Calculated properties

Compound; Space group; Method; Result
β-elemental tantalum; No. 113; DFT (r2SCAN); average on-site IFC (Ta) 196 N/m
Ba3CaRuO6; No. 167; DFT (r2SCAN); computed lowest direct bandgap 0.42 eV